Calculated properties

r2SCAN+rVV10 gives the 99Ru Mössbauer resonance in Cl₆KRuTl₂ [Pmmn, orthorhombic] an isomer shift at Ru nuclei with respect to a metallic Ru absorber of -0.64 mm/s, a Mössbauer quadrupole coupling of ruthenium of -1.42 mm/s, an electric field gradient Vzz at Ru of -18.4 ×10²¹ V/m² and a Ru quadrupolar asymmetry parameter ηQ of 0.14.
r²SCAN predicts that the 99Ru Mössbauer resonance in PRuV [P6̄2m, hexagonal] has an isomer shift at Ru nuclei with respect to a metallic Ru absorber of -0.28 mm/s.
r²SCAN gives the 99Ru Mössbauer resonance in LaNiRuSi₂ [I4̄m2, tetragonal] an isomer shift at Ru nuclei with respect to a metallic Ru absorber of -0.24 mm/s, a Mössbauer quadrupole coupling of ruthenium of -0.43 mm/s, an electric field gradient Vzz at Ru of -5.55 ×10²¹ V/m² and a Ru quadrupolar asymmetry parameter ηQ of 0.00.
r²SCAN predicts that the 99Ru Mössbauer resonance in Nb₂RuSi₂ [C2/m, monoclinic] has an isomer shift at Ru nuclei with respect to a metallic Ru absorber of -0.18 mm/s, a Mössbauer quadrupole coupling of ruthenium of 0.29 mm/s, an electric field gradient Vzz at Ru of 3.76 ×10²¹ V/m² and a Ru quadrupolar asymmetry parameter ηQ of 0.43.